formula, case, functional, remark, result
amorphous In-Ga-Zn oxide (In:Ga:Zn = 3:2:1), "O atom (neighbours Ga at 1.85 Å (which has 4 O), Ga at 1.88 Å (4 O), Zn at 1.96 Å (5 O), In at 2.52 Å (6 O)), defect-free, quenched sample 3, 1 eV broadening, energy scale calibrated to ZnO's measured peak", LAK with a full core hole on r²SCAN geometries, such values missed their lab check; a learned potential made the glass, "onset energy of the oxygen K-edge NEXAFS spectrum at the 0.25 Mb level 532.55 eV; E_centroid (O K-edge XAS, 528–548 eV) 538.84 eV; O K-edge XAS peak position (1st of 3 peaks) 535.8 eV; O K-edge photoabsorption peak location (no. 2 of 3) 538.6 eV; energy of the 3rd of 3 absorption maxima at the oxygen K edge 540.2 eV"
a-InGaZnO4 at a low density of 5.53 g/cm³, "O atom (of a hydroxyl; neighbours Zn at 2.05 Å (which has 5 O), In at 2.22 Å (6 O), In at 2.25 Å (6 O); H at 0.967 Å; 0.97 Å from the defect) at interstitial H (charge +1; as a hydroxyl; nearest metals Zn at 2.6 Å, In at 2.7 Å, In at 2.8 Å, Ga at 3.2 Å and Ga at 3.2 Å), 1 eV line broadening, absolute energy scale set by the measured peak of ZnO", LAK with a full core hole on r²SCAN geometries, such values missed their lab check; a learned potential made the glass; includes a lasting rearrangement of the glass, "onset energy of the oxygen K-edge NEXAFS spectrum at the 0.25 Mb level 533.36 eV; E_centroid (O K-edge XAS, 528–548 eV) 539.37 eV; O K-edge XAS peak position (1st of 4 peaks) 534.9 eV; O K-edge photoabsorption peak location (no. 2 of 4) 536.4 eV; energy of the 3rd of 4 absorption maxima at the oxygen K edge 538.9 eV; location of the 4th of 4 maxima in the O K-edge absorption cross-section 546.7 eV"